Computed values

According to PBE, the (0 1 0) RhPtO4 surface (Cmmm) (t_film = 9.7 Å) has an electron work function of 6.60 eV.
At the PBEsol level, a (001) film of MnO (about 11 Å thick, with Cu for the outermost Mn) shows a magnetic moment of 1.32 μ_B/atom.
According to MACE-MPA-0 (machine-learned potential), the (1 0 0) TiMoN surface (I-4m2) (t_film = 4.2 Å) has a specific surface energy of 1.92 J/m^2.
At the PBEsol level, a neutral Li vacancy in chalcopyrite LiInTe2 (I-42d) (32-atom cell) (remark: doubtful) shows a total spin magnetic moment of the cell of 0.131 μ_B and a maximum local spin moment of 0.012 μ_B.
At the r2SCAN level, a (100)-oriented slab of ordered MoSi0.5Ge0.5 (~10 Å thick) shows a calculated band gap of 0.00 eV.
At the rVV10 level, the (0 0 1) tungsten digermanide surface (I4/mmm) (t_film = 4.1 Å) (remark: doubtful: it includes the strain energy of another functional's geometry) shows a specific surface energy of 1.40 J/m^2.
According to RPBE, the (001) surface of CoCu2 (I4/mmm) (11.2 Å film) has a N(E) within ~0.2 eV of E_F of 0.899 states/eV per atom, a spin polarisation near the Fermi level of -62.47 % and a maximum local spin moment of 1.688 μ_B.
According to PBEsol+D3, Ga2AlPAs2 (P3m1) has an electron band mass of 0.07 mₑ.
According to PBE, ordered Ge0.5Si0.5O2 (P21212) has a mean atomic volume of 8.7 A^3/atom.
According to PBE+D3(BJ), monoclinic gallium sesquisulfide has a calculated direct band gap of 1.638 eV. In the lab, it shows a band gap of 3.4 eV.
At the PBE0+D3(BJ) level, the (0 1 0) In3AsSb2 surface (Imm2) (t_film = 6.9 Å) shows a calculated band gap of 1.61 eV.
At the PET-OMat-S (machine-learned potential) level, the (1 0 0) Ti3Cr2N5 surface (C2/m) (t_film = 4.3 Å) shows a specific surface energy of 2.32 J/m^2.
According to RPBE, the (1 1 0) B2 iron rhodium surface (Pm-3m) (t_film = 12.6 Å) has a magnetic moment of 2.12 μ_B/atom.
At the PBEsol level, ordered W0.875Mo0.125 (P-4m2) shows a N(E) within ~0.4 eV of E_F of 0.463 states/eV per atom.
At the MACE-MPA-0+D3(BJ) (machine-learned potential) level, ordered Mg0.2Zn0.8O (R3m) shows a Hill-averaged shear modulus G_H of 41.50 GPa, a Young's modulus (Voigt–Reuss–Hill average) of 113.0 GPa, a C11 of 211.4 GPa, a C12 of 107.1 GPa, a C13 of 90.13 GPa and a C33 of 222.7 GPa.
According to MACE-MPA-0 (machine-learned potential), a neutral oxygen vacancy defect (site 2 of 3) in magnesium diselenite (Pbcn) (32-atom cell, μ_i = μ_i(pure element)) has an energy of formation of 2.57 eV.
At the r²SCAN+rVV10 level, Mg4Ni3 (C2/m) shows a N(E) within ~0.2 eV of E_F of 0.603 states/eV per atom.
At the r2SCAN level, a neutral Cd vacancy (next to 4 S) in Cd5HgS5Se (P31m) (36-atom cell, from the pure elements) shows an energy of formation of 4.39 eV.
According to r2SCAN, the (0001) surface of PaPt3 (P63/mmc) (7.5 Å film) has a specific surface energy of 1.45 J/m^2.
At the PBE level, the (1 0 0) RuIrCo surface (Imm2) (t_film = 4.0 Å) shows an electron work function of 4.54 eV.
According to LDA, the neutral copper interstitial in Si2P2O (Cmc21) (cell size N_atoms = 30) has a calculated width of the largest electronic gap close to E_F of 1.058 eV and a calculated energy gap between occupied and unoccupied states of 0.000 eV.
At the r2SCAN level, a 2D form of magnesium aluminum hydride shows a CBM depth below vacuum of 2.80 eV.
According to LAK, YSc3InN5 (Cm) has a calculated width of the largest electronic gap close to E_F of 1.313 eV and a calculated energy gap between occupied and unoccupied states of 1.313 eV.
According to PBE, Mo6CoIr (Pm-3) has a formation energy from the elements of -0.01 eV atom⁻¹.